Computed values

crystal & space group & method & result \\
\hline
HfY₂O₅ & #63 & DFT (r2SCAN) & shear modulus 51 GPa; E-modulus 139 GPa \\
InTi₂C(0001) surface & #194 & DFT (r2SCAN) & surface energy 1.89 J m⁻² \\